Computed values

According to GGA-PBE, cubic NiAg intermetallic [Pm-3m] has a ⟨vF⟩ of 2.151 10⁵ m/s, a highest spin moment of any atom of 0.257 μ_B and a relative energy E_rel (reference: Cmmm structure) of -15.81 meV atom⁻¹.